When an excess W atom dissolved in methylated organosilicate (SiCOH), one –CH3 per Si (EF = (E_VBM + E_CBM)/2) is calculated with HSE06 on r²SCAN geometries (remark: not checked against measurements; the glass is a bond-switching model; no lower charge was tried), the preferred charge state is 0.00 e.
We ran rev-vdW-DF2 on the dissociation of adsorbed SiH₂I₂ into adsorbed SiHI₂ and adsorbed H on the Si-terminated (011) surface of PtSi (b < a < c setting) precovered with 10.1 F per nm² (surface cell area 1.58 nm²) (remark: the layer has a lower arrangement that the search missed; the surface itself rearranges; counts from the reactant's rearranged layer; the top may be too high, as its layer is in a higher form than the reactant's; may include a further rebuilding of the surface) and found that its d(Si–H) at the transition state for the bond being cleaved is 1.70 Å, its modulus of the imaginary harmonic frequency of the transition structure on a rigid slab is 40 1/cm, its net atomic Bader charges summed over the adsorbate in the transition state is 0.39 e and its ZPE difference between transition state and initial state is -0.03 eV.
We ran r2SCAN meta-GGA on an O atom (bonded to 2 Ga and 1 Zn; 2.67 Å from the defect) at an O vacancy holding one H (charge +1; as H on metal; the missing O was bonded to 3 Ga; nearest metals Ga at 1.6 Å, Ga at 1.9 Å, Ga at 2.3 Å, Ga at 3.2 Å and Ga at 3.6 Å) in amorphous Ga-Zn oxide (Ga:Zn = 5:1) (remark: not checked against measurements; a learned potential made the glass; includes a lasting rearrangement of the glass; without the cell's charged background, about 0.2 eV higher per unit of positive charge; with the core hole its sign may differ) and found that its O 1s BE shift (initial state only) vs. mean O BE of the defect-free film is -0.15 eV and its initial-state O 1s core-level binding energy shift relative to the same atom in the defect-free structure is -0.37 eV.
When a scandium–lanthanum defect pair (Sc_Hf–La_Zr) in ordered Hf₀.₅Zr₀.₅O₂ in Pc (polar orthorhombic phase, Hf and Zr in alternate (001) planes, charge -1, spin 1/2, about C1 symmetry, nucleus: Hf with 7 O at 2.03 to 2.26 Å, 3.98 Å from the atom with the most spin) is calculated with DD-PBE0 on HSE06 geometries (remark: this charge is never the stable one; the isotropic part lacks core polarization), the ¹⁷⁷Hf isotropic hyperfine parameter a_iso is 14.3 MHz and the ¹⁷⁷Hf dipolar HFC A_dip (A∥ = A_iso + 2A_dip) is 4.29 MHz.
We ran HSE06 hybrid DFT on a nitrogen–beryllium defect pair (N_C–Be_C) in cubic diamond (carbon) (charge 0, spin 1/2, about Cs symmetry, nucleus: C with 3 C at 1.49 to 1.51 Å and 1 Be at 1.77 Å, with the most spin) and found that its isotropic HFCC for ¹³C is 88.4 MHz, its dipolar part of the ¹³C hyperfine interaction, (A∥ − A_iso)/2 is 44.7 MHz, its spin-up minus spin-down electron count in the atom's Voronoi cell is 0.365 electrons, its PAW-sphere s spin population of the atom is 0.020 electrons and its l = 1 component of the spin population in the atom's PAW sphere is 0.242 electrons.
When an O vacancy (charge 0; 2.2 Å into the amorphous SiO2 from the interface; nearest its centre are Si at 1.4 Å, Si at 1.5 Å and O at 2.3 Å) in a stack of SiO₂/4H-SiC(112̄0) is calculated with PBEsol on HSE06 geometries (remark: atoms' shifts narrowly missed their lab check; one small model of the interface), the defect-induced initial-state Si 2p CLS of a single atom at 1.4 Å from the centre of the defect is 0.10 eV, the defect-induced initial-state Si 2p CLS of a single atom at 1.5 Å from the centre of the defect is 0.07 eV, the defect-induced initial-state O 1s CLS of a single atom at 2.3 Å from the centre of the defect is 0.12 eV, the defect-induced initial-state O 1s CLS of a single atom at 2.5 Å from the centre of the defect is 0.10 eV, the defect-induced ΔEB(O 1s) (initial state, averaged over 3 atoms 2.6 Å from the defect center) is 0.01 eV and the defect-induced initial-state C 1s CLS of a single atom at 2.9 Å from the centre of the defect is 0.11 eV.
We ran DFT (PBEsol) on the band of the Mo-O stretch of O bonded to Cu and Mo (one mode per cell) at the reacting site after the step MoO2Cl2 → MoO2Cl* + Cl* on adsorbate-free Cu(110) (cell area 1.1 nm²) (remark: not checked against measurements; the product may have lower forms) and found that its infrared intensity per cell for polarization perpendicular to the surface is 10 km/mol.
When an isolated W adatom on Mo(110) with 25% Zr in the top layer is calculated with RPBE (remark: the same calculation in r2SCAN+rVV10 missed its lab check on metal adatoms; the added element's arrangement is assumed), the Eb of the adatom relative to the free atom (negative = bound) is -6.190 eV.
We ran ωB97X-D3(BJ) on the protolytic elimination of HI from Hf(CH₃O)I₃ + CH₃OH to form Hf(CH₃O)₂I₂ in the gas phase and found that its Hf–I bond distance (reacting bond, first reactant) is 2.67 Å, its Mayer bond index for the Hf-I bond that reacts in the first reactant is 1.15, its Hirshfeld charge of Hf in the first reactant is 0.52 e, its length of the reacting H–O bond in the second reactant is 0.96 Å and its Mayer bond index for the H-O bond that reacts in the second reactant is 0.98.
We ran HSE06+rVV10 on r²SCAN+rVV10 geometries on Nb adatom on free-standing single-layer 1T-PtSe₂ with a V_Pt monovacancy (deposited from above, final relaxed position, 47 atoms in the periodic sheet) and found that its absolute HOMO level on the vacuum scale, atom side is -4.79 eV and its LUMO energy relative to the vacuum level on the atom's side is -4.10 eV.
When a sulfur–carbon defect pair (S_Ge–C_Ge) in germanium-I (at the measured lattice, charge +1, C3v symmetry, atom: the defect's C, with 3 Ge as neighbours) is calculated with r2SCAN meta-GGA, the on-site IFC along the stiffest principal axis (rest of the lattice fixed) is 15.8 eV/Å², the intermediate principal value of the onsite force-constant tensor Φii (all other atoms clamped) is 15.8 eV/Å² and the self-force constant along the softest principal axis with the rest of the lattice frozen is 4.27 eV/Å².
When a C atom (in C12H29O4Zr; bonded to 3 H and C; one of 8 alike) of reacted Zr(OiPr)4 (turned into C12H29O4Zr (with H from the slab, on O)) on silanol-terminated SiO₂ (α-cristobalite, (101) face) with 4.9 single ≡Si–OH sites per nm² (at a coverage of 0.61/nm²) is calculated with PBEsol ΔSCF on r²SCAN+rVV10 geometries (remark: not checked against measurements; other products may be lower), the core-level C 1s binding-energy shift (relative to C bonded to 3 H and C in gaseous Zr(OiPr)4) is -0.37 eV.
When a vacancy–indium defect pair (V_Zn–In_Zn) in B4 zinc(II) oxide (M_tot = 2 μ_B at q = +1, M_tot = 1 μ_B at q = 0) is calculated with r2SCAN meta-GGA (remark: one charge would lose its carrier to a band; depends on the cell's size; such barriers missed their lab check, and real ones can be far lower), the nonradiative electron capture barrier in the Marcus approximation, charge state +1 before capture is 1.45 eV, the classical h⁺ capture barrier (CCD curve crossing, q_initial = 0) is 0.14 eV and the Marcus-theory energy barrier to hole capture, initial charge 0 is 0.14 eV.
When the transition state of the gas-phase oxidative addition TaHCp2 + SiH4 → TaH2(SiH3)Cp2 (triplet pathway, step 1 of 2) is calculated with ωB97X-D3(BJ), the Si-H internuclear distance for the bond broken in going from reactants to products is 1.55 Å, the Mayer bond order of the Si–H bond broken in the reaction is 0.68, the tantalum–silicon distance for the bond that the reaction forms is 2.78 Å, the Ta–Si Mayer BO (bond made in the reaction) is 0.51, the tantalum–hydrogen distance for the bond that the reaction forms is 2.15 Å and the Ta–H Mayer BO (bond made in the reaction) is 0.20.
When gallium-site molybdenum in β-gallium(III) oxide in C2/m (gallium site having 6 oxygen neighbours, mean distance 2.00 Å, excess of spin-up over spin-down worth 2 μB at charge +1 and 3 μB at charge 0) is calculated with HSE06 hybrid DFT (remark: such values missed their lab check), the Franck–Condon shift dFC in charge state +1, from the geometry of charge state 0 is 0.98 eV, the Huang–Rhys factor in charge state +1, starting from the geometry of charge state 0 is 16, the accepting-mode phonon energy ħΩ for charge state +1, along the +1/0 configuration coordinate is 54 meV, the Franck–Condon shift dFC in charge state 0, from the geometry of charge state +1 is 1.00 eV, the Huang–Rhys factor in charge state 0, starting from the geometry of charge state +1 is 17 and the accepting-mode phonon energy ħΩ for charge state 0, along the +1/0 configuration coordinate is 52 meV.
We ran r²SCAN+rVV10//rev-vdW-DF2 on the reaction Al(iPr-amd)(C2H5)2* → Al(C2H5)2* + iPr-amd* on Al-terminated NiAl(100) (iPr-amd: N,N'-diisopropylacetamidinate) (remark: the same calculation in rev-vdW-DF2 missed its lab check; a bond is so stretched that an adsorbate may be little more than its pieces) and found that its activation energy from the adsorbed reactant is 0.55 eV.